First-principles data

At the optB88-vdW//rev-vdW-DF2 level, CCHCHCO adsorbed on Ru(10-11) (remark: the same calculation in rev-vdW-DF2 missed its lab check) shows a formation energy w.r.t. CH4(g) + H2O(g) + H2(g) of 3.25 eV.

At the r²SCAN level, the Σ17[001](530) symmetric tilt GB in BCC Mo (remark: not checked against measurements) shows a work of separation into two free surfaces of 4.55 J/m².

According to HSE06, H_O (one H on an O site) in amorphous In-Ga-Zn oxide with In:Ga:Zn = 3:1:1 (mean over sites, Fermi level at the conduction band minimum, against ½O2 and ½H2) (remark: a learned potential made the glass; not checked against measurements) has an energy of formation for charge state +1 of 2.67 eV.

According to rev-vdW-DF2//r²SCAN+rVV10, an inhibitor layer of methanethiol (bound by MeSH → CH3S* + ½ H2) on bare (110) face of tungsten (1.48 nm² cell) (remark: r2SCAN+rVV10 missed its lab check on layers' densities and losses; its electronic state is in doubt) has an incremental reaction energy per molecule from 0 to 0.7 molecules per nm² of -2.37 eV, an incremental reaction energy per molecule from 0.7 to 1.3 molecules per nm² of -2.34 eV, an incremental reaction energy per molecule from 1.3 to 2 molecules per nm² of -2.33 eV, an incremental reaction energy per molecule from 2 to 2.7 molecules per nm² of -2.31 eV, an incremental reaction energy per molecule from 2.7 to 4 molecules per nm² of -2.24 eV and an incremental reaction energy per molecule from 4 to 4.7 molecules per nm² of -1.99 eV.

At the r²SCAN+rVV10 level, the reaction O-[C4H12NSi]* + HfCl4 → O-HfCl3* + [C4H12NSi]Cl* at a full inhibitor layer of bis(dimethylamino)dimethylsilane (bound by SiMe2(NMe2)2 + H* → SiC4H12N* + C2H7N; 2.0 per nm²) on a-TiO2 slab with 4.1 surface OH per nm² (1.46 nm² cell) (remark: one patch of a glass that a learned potential made) shows a reacting Si-Cl distance at the transition state of 2.33 Å, a reacting Hf-O distance at the transition state of 2.06 Å, a reacting Si-O distance at the transition state of 2.04 Å and a reacting Hf-Cl distance at the transition state of 2.66 Å.

At the HSE06 (partly with r²SCAN force constants) + T-matrix and Boltzmann transport level, a tin atom occupying a silicon lattice site in β-silicon nitride in P6_3/m, hexagonal (charge -2, Sn relaxed off the site, like an interstitial beside a vacancy, no free-carrier scattering, 1e20 defects/cm³, averaged over directions) (remark: the same calculation in r2SCAN missed its lab check on dopants that give free carriers; the defect's scattering is probably a little low; this method makes the pure crystal's conductivity far too high; a defect's relative effect may be much too large) shows a κL reduction at room temperature of 69 %.

According to r²SCAN-D4/SMD//B3LYP-D4 with 12 explicit outer waters, the aqueous-phase ligand exchange between [MoO2F(OH)(H2O)2] and HF yielding [MoO2F2(H2O)2] + H2O (remark: not checked against measurements, and ωB97M-V/SMD's mean absolute error on binding constants is 1.8 log units) has a log10 equilibrium constant (25 °C) of 0.8.

At the r²SCAN+rVV10 level, the band of the rock of CH3 bonded to Si (mixed with the antisymmetric Si-C stretch of CH3 bonded to Si; the 2nd highest in wavenumber of 3 such; 2 modes per cell) at the reacting site after the step Si-H* + SiMe3Cl → Si-SiMe3* + HCl on H-passivated Si(100)-2×1 surface made up of H–Si–Si–H dimers (1.2 nm² cell) (remark: the product may have lower forms) shows a harmonic vibrational frequency of the band's lowest mode of 741 cm^-1 and a highest harmonic normal-mode frequency within the band of 745 cm^-1.

According to detailed balance with unit sticking on optB88-vdW//rev-vdW-DF2, CH3NCH2 adsorbed on Al/Sc-terminated Al3Sc(111) (remark: the same calculation in rev-vdW-DF2 missed its lab check on binding energies) has a log10 of the desorption rate constant in s⁻¹ at 200 °C of -3.7, a log10 of the desorption rate constant in s⁻¹ at 300 °C of 0.0 and a log10 of the desorption rate constant in s⁻¹ at 400 °C of 2.6.

At the optB88-vdW//r²SCAN+rVV10 level, the reaction Ru(EtCp)(NC4H4) → Ru(EtCp)* + NC4H4* (Ru(EtCp)(NC4H4) = (ethylcyclopentadienyl)(pyrrolyl)ruthenium) on bare (0001) face of cobalt (0.84 nm² cell) (remark: not checked against measurements) shows an adsorbed-product state energy with respect to the isolated reactants of -2.09 eV.

At the r²SCAN-D4/SMD//B3LYP-D4 with no outer waters and a literature proton hydration energy level, the reaction [Ni(C3H4N2)(H2O)5]²⁺ ⇌ [Ni(C3H4N2)(OH)(H2O)4]⁺ + H⁺ in aqueous solution (ligand, in any protonation state: pyrazole) (remark: the same calculation in ωB97M-V/SMD missed its lab check; the method's mean absolute error on like measurements is 4.0 log units) shows an acid dissociation constant (pKa) at 25 °C of 9.4.

At the r²SCAN+rVV10 level, the clean α-Al2O3(0001) surface with an adsorbed Cu_6 cluster (unreacted with the surface) (remark: this method missed its lab check; the flat form isn't level) shows an energy of the heaped or upright form less the flat-lying form of 0.50 eV.

At the binary-encounter-Bethe (BEB) theory on Hartree-Fock orbitals with an ωB97M-V threshold level, gaseous SH(NMe2) (name: (dimethylamido)hydridosulfur) (remark: not checked against measurements) shows a total electron impact ionisation cross-section at 70 eV of 11.5 Å², a total electron impact ionisation cross-section at 100 eV of 11.1 Å², a total electron impact ionisation cross-section at 200 eV of 8.74 Å², a total electron impact ionisation cross-section at 500 eV of 5.07 Å² and a total electron impact ionisation cross-section at 1000 eV of 3.06 Å².

According to LDA on rescaled PBEsol geometries, the (5 -1 1) free surface of cubic Cu (copper) in Fm-3m, cubic (unreconstructed, vicinal to (100)) (remark: not checked against measurements) has a work function Φ of 4.83 eV.

According to r²SCAN+rVV10, the reaction O-Hf(C5H5)(NMe2)(OH)* + H2O → O-Hf(C5H5)(OH)2* + HNMe2 (co-reactant's ligand exchange; following O-H* + HfCp(NMe2)3 → O-Hf(C5H5)(NMe2)2* + HNMe2 and then O-Hf(C5H5)(NMe2)2* + H2O → O-Hf(C5H5)(NMe2)(OH)* + HNMe2; the grafted Hf is bonded to one O of the surface) on α-cristobalite SiO2(101) with 4.9 single silanols per nm² (1.63 nm² cell) has a Hf-O bond length of the newly formed bond in the product of 1.98 Å and a H-O bond length of the newly formed bond in the product of 0.98 Å.

According to rev-vdW-DF2, CH3CH2CH adsorbed on Si-terminated ZrSi2(021) (axes c < a < b) has a minimum adsorbate–surface C–Si distance of 1.83 Å, a minimum adsorbate–surface C–Zr distance of 2.40 Å, a maximum C-H bond length within the adsorbate of 1.11 Å and a max. C-C bond length (adsorbate) of 1.53 Å.

According to HSE06 ΔSCF, an O atom (bonded to 4 Hf at 2.12 to 2.63 Å; 2.6 Å from the defect's centre; 2.6 Å into the monoclinic HfO2 from the interface) at an O vacancy (charge -1; spin moment 1 μB; 1.5 Å into the monoclinic HfO2 from the interface) in a stack of interface model of monoclinic HfO2(001) on a-SiO2 (remark: atoms' shifts narrowly missed their lab check; one small model of the interface; the mean of any spin-split line) has an O 1s BE shift vs. the mean BE inside defect-free m-HfO2 of -0.08 eV.

According to B3LYP-D4/C-PCM, the intermediate in the aqueous oxidation of the Si-Si bond of Si(SiH3)F2-SiH3 (a cluster model of silicon) by HOCl (3 further explicit waters, etchant at 1 mol/L, multistep oxidation; at this point: adduct) has a Si–Si distance to the leaving group of 2.370 Å, a new-bond length d(Si–O) of 1.865 Å and an angle between the newly formed bond and the leaving-group bond of 85 °.

According to r²SCAN, Cu on In's site in bixbyite In2O3 in Ia-3 (in its lowest form at each charge) (remark: not checked against measurements) has a V_rel (q = 0) of -8.4 Å3.

At the transition-state theory on rev-vdW-DF2//r²SCAN+rVV10 level, the reaction MoCl5 → MoCl4* + Cl* at a full inhibitor layer of butylphosphonic acid (bound by BuPO3H2 → PC4H10O3* + ½ H2; 5.6 per nm²), less one molecule per cell, on bare TiN(100) slab (1.78 nm² cell, gas at 10 Pa) (remark: not checked against measurements; a product has no bond to the surface, and might desorb; an unconfirmed saddle; each molecule is taken to wait as the bound ion; the adsorbed precursor is ionized, so this holds only at about one per cell; the product can fall back, so it assumes a further step that takes 1 s; with estimated vibrations) shows a log10(r_net / s⁻¹) per site at 250 °C, competing reactions neglected of -2.4, a log10(r_net / s⁻¹) per site at 400 °C, competing reactions neglected of -5.2 and a log10(r_net / s⁻¹) per site at 550 °C, competing reactions neglected of -6.9.

According to HISS, a vacancy of O next to interstitial H in wurtzite ZnO in P63mc (net spin 0 μB at charge +3 and 1 μB at charge +2, in a metastable form at charge +3) (remark: one charge is never the lowest (negative U); the pair isn't bound at some charges; one vibration describes it poorly; from an extrapolated curve; such barriers missed their lab check, and real ones can be far lower) has a classical electron trapping barrier from configuration-coordinate potential energy curves, defect charge +3 before capture of 0.04 eV, a Marcus-theory energy barrier to electron capture, initial charge +3 of 0.02 eV and a Marcus-theory energy barrier to hole capture, initial charge +2 of 0.07 eV.

At the PBEsol level, anatase TiO2 with 1 Si for Ti in 8 formula units ((001) film at +2% biaxial strain, space group P-42m, the ideal anatase cell's axes a ≤ b) (remark: the same calculation in r2SCAN+rVV10 missed its lab check; r2SCAN+rVV10 missed a lab check of how strain shifts anatase's soft mode) shows a soft-mode frequency (E ∥ a) of 40 cm^-1, a soft phonon frequency for polarization along b of 40 cm^-1, a soft-mode frequency (E ∥ c) of 224 cm^-1, a soft-mode fraction of the ionic dielectric constant along a of 0.25, a soft-mode share of the b-axis lattice permittivity of 0.25 and a fraction of the c-axis ionic permittivity due to the soft mode of 0.14.

According to r²SCAN ΔSCF, a complex of a hydrogen interstitial defect and a boron atom occupying a silicon lattice site in 4H-silicon carbide (4H polytype, charge 0, on the Si site with 4 C at 1.89 to 1.90 Å, atom: C with 1 H at 1.09 Å and 3 Si at 1.86 Å, 1.1 Å from the defect) (remark: such values missed their lab check; it made C-H's shift too negative; r2SCAN's shift here is over 25% off that measured for like bonds) has a ΔEB(C 1s) relative to the same site in the perfect lattice of 0.07 eV and a C 1s binding energy minus its site-averaged value in the defect-free lattice of 0.05 eV.

At the r²SCAN+rVV10 level, SmAlO3 crystallized in a perovskite lattice (stress-free, space group Pnma, pseudocubic axes a ≤ b ≤ c) (remark: this method missed its lab check) shows a soft-mode frequency (E ∥ a) of 204 cm^-1, a soft phonon frequency for polarization along b of 189 cm^-1, a soft-mode frequency (E ∥ c) of 189 cm^-1, a soft-mode fraction of the ionic dielectric constant along a of 0.68, a soft-mode share of the b-axis lattice permittivity of 0.38 and a fraction of the c-axis ionic permittivity due to the soft mode of 0.38.